{"formula": "In2SnTeO8", "sg": "Cmmm", "case": "Al substituting for Sn, 1 in 4", "xc": "r2SCAN+rVV10", "total magnetization of the cell [μB]": 0.972, "largest single-site spin moment (m_max) [μB]": 0.214}
{"formula": "stannite Cu2CdSiTe4", "case": "cobalt replacing cadmium, substitution level 1/4", "xc": "r2SCAN+rVV10", "total magnetization of the cell [μB]": 3, "largest single-site spin moment (m_max) [μB]": 2.327}
{"formula": "ZrSn3S8", "sg": "P3m1, No. 156", "case": "arsenic replacing sulfur (site 4 of 8), substitution level 1/24", "xc": "LDA", "remark": "doubtful: the moment doesn't fit the electron count, so bands are partly filled on this k-mesh", "total magnetization of the cell [μB]": 0.761, "largest single-site spin moment (m_max) [μB]": 0.120}
{"formula": "In2Al2AsSb3", "sg": "P3m1", "case": "neutral Al vacancy (next to 1 As and 3 Sb), 32-atom cell", "xc": "HSE06", "remark": "doubtful", "total magnetization of the cell [μB]": 0.500, "largest single-site spin moment (m_max) [μB]": 0.067}
{"formula": "CdZn2S2Te", "sg": "Imm2", "case": "Cu substituting for Zn, 25% Cu", "xc": "DD-RSH-CAM", "remark": "doubtful", "total magnetization of the cell [μB]": 0.000, "largest single-site spin moment (m_max) [μB]": 0.000}
{"formula": "SrRuCoO6", "sg": "P312", "case": "neutral H interstitial, 27-atom cell", "xc": "TASK", "remark": "doubtful", "total magnetization of the cell [μB]": 4, "largest single-site spin moment (m_max) [μB]": 1.489}
{"formula": "rock-salt lead(II) selenide", "sg": "Fm-3m, No. 225", "case": "vanadium replacing lead, substitution level 1/16", "xc": "PBEsol", "remark": "doubtful: the moment doesn't fit the electron count, so bands are partly filled on this k-mesh", "total magnetization of the cell [μB]": 2.75, "largest single-site spin moment (m_max) [μB]": 2.325}
{"formula": "lutetium orthotantalate (LuTaO4)", "sg": "C2/m, No. 12", "case": "nitrogen replacing oxygen (next to 1 Lu and 2 Ta), substitution level 1/24", "xc": "r²SCAN", "total magnetization of the cell [μB]": 1, "largest single-site spin moment (m_max) [μB]": 0.646}
{"formula": "TiSn2S2Se4", "sg": "P-3m1", "case": "I substituting for Se (next to 3 Ti), 1 in 16", "xc": "LDA", "remark": "doubtful: the moment doesn't fit the electron count, so bands are partly filled on this k-mesh", "total magnetization of the cell [μB]": 0.602, "largest single-site spin moment (m_max) [μB]": 0.127}
{"formula": "altaite (lead(II) telluride)", "case": "platinum replacing lead, substitution level 1/16", "xc": "r2SCAN0", "remark": "doubtful", "total magnetization of the cell [μB]": 2, "largest single-site spin moment (m_max) [μB]": 0.847}
{"formula": "Cd2HgZn3Se6", "sg": "P3m1", "case": "Sb substituting for Cd (site 2 of 2), 25% Sb", "xc": "B3LYP", "remark": "doubtful: the moment doesn't fit the electron count, so bands are partly filled on this k-mesh", "total magnetization of the cell [μB]": 0.778, "largest single-site spin moment (m_max) [μB]": 0.273}
{"formula": "chalcopyrite copper aluminum sulfide", "case": "germanium replacing sulfur, substitution level 1/16", "xc": "r²SCAN", "remark": "doubtful", "total magnetization of the cell [μB]": 0.222, "largest single-site spin moment (m_max) [μB]": 0.052}